Within hybrid DFT (HSE06), tetragonal RuIr2Cu (P4/mmm) is found to have a density of states within about 0.2 eV of the Fermi energy of 0.613 states/eV per atom, a ⟨vF⟩ of 6.271 10⁵ m/s, a Voigt–Reuss–Hill shear modulus of 170.4 GPa, an aggregate Young's modulus Y (VRH) of 428.1 GPa, an elastic constant C11 of 620.8 GPa and an elastic constant C12 of 117.6 GPa.